With DD-RSH-CAM, we obtain for a Zn_{Se} center in monoclinic ZnBe2Se3 (Cc, no. 9) (position 4a, x/a = 0.1, y/b = 0.42, z/c = 0.37) (remark: further charges may be stable) a transition level ε(−2/−1) measured from the VBM of 3.84 eV and a transition level ε(−2/−1) measured down from the CBM of 0.14 eV.
With r²SCAN with HSE06 band edges, we obtain for a H_{i} center in stannite-type Cu2CdSnS4 a transition level ε(0/+1) measured from the VBM of 1.05 eV and a transition level ε(0/+1) measured down from the CBM of 0.01 eV.